Computed values

Crystal, Space group, System, Functional, Remark, Work function [eV]
intermetallic Fe5Pt3Pd2 (101) surface, P4/mmm, slab thickness = 10.6 Å, HSE06, -, 4.40
intermetallic La2PdIn2 (001) surface, C2/m, slab thickness = 11.3 Å, r2SCAN+SOC, -, 3.69
ordered Pt2Ge0.2Si0.8 (100) surface, C2/m, slab thickness = 10.2 Å, r2SCAN+SOC, -, 5.34
Hf4MoPd, P4/mmm, "(110) surface, 7.0 Å film", r2SCAN+D3(BJ), -, 4.24
HfPt2S3Se3, -, "N_S (site 2 of 3) in a sheet, 1 of 9 replaced", PBEsol, doubtful, 5.49
intermetallic Zr5FePt2 (100) surface, Pbam, slab thickness = 3.6 Å, N12, -, 2.78
intermetallic Sc5PtAu4 (110) surface, P4/mmm, slab thickness = 4.7 Å, vdW-DF-cx, -, 2.99
Sr2IrO3 (strontium iridium oxide), -, "film with its surfaces parallel to the (100) planes, film thickness ~7 Å, plane indexed on the ordered lattice, Co replacing the outermost Ir atoms", r2SCAN, doubtful, 2.77
ordered Ba0.5Sr0.5 (111) surface, Fd-3m, slab thickness = 11.0 Å, PBEsol, -, 2.53
AuAg2SiSe4 (100) surface, I-42m, slab thickness = 5.8 Å, r2SCAN, -, 5.99
Ta5Te2 (tantalum telluride), I4/mmm, "atomically thin sheet, 2-layer", r2SCAN+D3(BJ), -, 3.81
Ti4C3O (11-20) surface, R-3m, slab thickness = 7.6 Å, LDA, -, 3.81